DFT results

compound & space group & case & theory & remark & result \\
\hline
LiMgN & F$\bar{4}$3m, no. 216 & (110) slab, 8.8-Å-thick slab & r2SCAN+rVV10 & doubtful: it includes the strain energy of another functional's geometry & surface energy 1.66 J/m² \\
RbGaBr$_6$ & P1, no. 1 & Cl-on-Br substitution (Cl$_\text{Br}$) (site 1 of 6), 8.33% Cl doping & DFT-HSE06 & - & computed widest gap near the Fermi level 3.406 eV; computed gap between filled and empty levels 3.406 eV \\
HfMoN & P4/nmm, no. 129 & (101) slab, 8.8-Å-thick slab & DFT-r2SCAN & - & density of states within about 0.2 eV of the Fermi level 0.594 states/eV per atom \\
SrSnF$_6$ & R$\bar{3}$, no. 148 & neutral missing F atom (V$_\text{F}$), supercell size: 32 atoms & DFT-PBEsol & - & computed widest gap near the Fermi level 3.017 eV; computed gap between filled and empty levels 0.565 eV \\
MoN & Pm$\bar{3}$m, no. 221 & - & DFT-HSE06 & - & density of states within about 0.4 eV of the Fermi level 0.281 states/eV per atom \\
Rh5NiAl6 & Immm & - & PET-OMat-S (machine-learned potential) & - & shear modulus (Hill average) 58.93 GPa; Young's modulus (Hill average) 159.6 GPa; Poisson's ratio (Hill average) 0.354; longitudinal speed of sound in a polycrystal 5.839 km/s; transverse speed of sound in a polycrystal 2.777 km/s; elastic Debye temperature 392.4 K \\
In$_2$S$_3$ & R$\bar{3}$c, no. 167 & Nb-on-In substitution (Nb$_\text{In}$), 1-in-12 replacement & PET-OMat-S (machine-learned potential) & - & substitution energy -0.58 eV \\
Ca$_2$MgAg$_3$ & P$\bar{3}$m1, no. 164 & Ta-on-Ca substitution (Ta$_\text{Ca}$) (site 2 of 3), 1-in-12 replacement & DFT-PBEsol & - & density of states within about 0.4 eV of the Fermi level 0.548 states/eV per atom \\
AuSbS$_2$ & P$\bar{1}$, no. 2 & (010) slab, 11.6-Å-thick slab & DFT-r2SCAN & - & mean distance to the nearest neighbour 2.327 Å; distance between the film's outermost nuclei 9.864 Å; shortest distance between two atoms 2.298 Å \\
Cu$_2$HgSnSe$_2$S$_2$ & Fmm2, no. 42 & - & SOGGA & - & volume 22.2 Å³ per atom \\
full-Heusler Ba$_2$AuSb & - & (110) slab, 8.6-Å-thick slab & PBEsol+D3 & - & ionization potential 3.18 eV \\
LaCrAs2 & - & (11-20) film, about 8 Å thick (on the ordered crystal's own axes), with Y for the outermost La & DFT (LDA) & - & work function 3.98 eV \\
La$_5$Ag$_4$Sn & P4/mmm, no. 123 & - & DFT-HSE06 & - & density of states within about 0.2 eV of the Fermi level 0.753 states/eV per atom \\
YW$_4$Cu$_3$O$_{12}$ & Im$\bar{3}$, no. 204 & - & DFT-PBEsol & - & density of states within about 0.4 eV of the Fermi level 0.474 states/eV per atom \\
ZnBi$_2$O$_6$ & P$\bar{3}$1m, no. 162 & (10$\bar{1}$0) slab, 9.5-Å-thick slab & DFT-HSE06 & - & mean distance to the nearest neighbour 2.040 Å; distance between the film's outermost nuclei 8.602 Å; shortest distance between two atoms 1.926 Å \\
RbCaH$_6$N$_3$ & C2/c, no. 15 & neutral missing H atom (V$_\text{H}$) (site 2 of 3), supercell size: 44 atoms & DFT-r2SCAN & - & net spin moment of the cell 1 μB; largest spin moment on one atom 0.312 μB \\
ScHf$_2$B$_6$ & P$\bar{3}$1m, no. 162 & Zr-on-Hf substitution (Zr$_\text{Hf}$), 1-in-12 replacement & DFT-r2SCAN & - & reflectance at 589 nm 41.46 %; refractive index at 589 nm 3.726; extinction coefficient at 589 nm 1.768; refractive index at 193 nm 2.023; extinction coefficient at 193 nm 1.829 \\
chalcopyrite AgInTe$_2$ & - & - & vdW-DF2 & - & computed gap between filled and empty levels 0.087 eV \\
Pb$_3$Sn$_3$SeTe$_5$ & P2/m, no. 10 & - & DFT-r2SCAN & - & volume 32.8 Å³ per atom \\
La3PtCu & C2/m & - & PET-OMAD-S (machine-learned potential) & - & formation energy -0.55 eV per atom \\
Hf2ZrTi2S10 & C2/m & sheet, 1 layer & SevenNet-0+D3(BJ) (machine-learned potential) & - & cleavage energy 0.45 J/m² \\
Pd$_2$CuAl & I4/mmm, no. 139 & (100) slab, 12.0-Å-thick slab & rev-vdW-DF2 & doubtful & density of states within about 0.2 eV of the Fermi level 0.329 states/eV per atom \\
In$_3$AlAs$_2$Sb$_2$ & P3m1, no. 156 & (11$\bar{2}$0) slab, 6.6-Å-thick slab & DFT-r2SCAN & - & electron affinity 4.24 eV \\
MgCd$_2$Se$_2$Te & P3m1, no. 156 & neutral H interstitial defect (H$_\text{i}$), relative to the pure elements, supercell of 24 atoms & PBEsol+D3(BJ) & doubtful: it includes the strain energy of another functional's geometry & formation energy 1.54 eV \\